diamond cubic elemental silicon, Al_Si-Zn_Si associate, charge 0, spin 1/2, about Cs symmetry, nucleus: Si with 3 Si at 2.34 to 2.37 Å and 1 Al at 2.41 Å, 4.52 Å from the atom with the most spin, mean of 2 alike | r²SCAN on HSE06 geometries (remark: the cell is far too small for this state) | net unpaired spin inside the atomic Voronoi polyhedron: 0.022 electrons